{"compound": "Ta₂Al₃Pb", "space_group": "Fmmm, No. 69", "method": "r2SCAN", "heat of formation [eV/atom]": 0.13}
{"compound": "TiTe₃", "space_group": "P4/mmm, No. 123", "method": "r2SCAN", "heat of formation [eV/atom]": -0.17}
{"compound": "Cd₄Zn₂Se₅Te", "space_group": "P3m1, No. 156", "method": "WC", "remark": "doubtful: it includes the strain energy of another functional's geometry", "heat of formation [eV/atom]": -0.52}
{"compound": "Rb₂LuGaBr₆", "space_group": "R3̄, No. 148", "method": "LDA", "heat of formation [eV/atom]": -1.82}